Within PBE+D3(BJ), InGaSSe (P-6m2) is found to have an average electron effective mass of 0.12 m₀.